DFT results

ReP3 in Pnma / DFT (r2SCAN) / m*_DOS,e 1.06 m₀ / density of states effective mass of holes m_dh 0.58 m₀ / closest approach in energy of the next band to the lowest conduction band in the vicinity of the CBM 0.08 eV / effective electron mass m_n* in the direction of lowest mass 0.33 m₀ / electron effective mass in the heaviest direction 1.24 m₀ / energy separation between the CBM and the opposite-spin conduction band edge 0.00 eV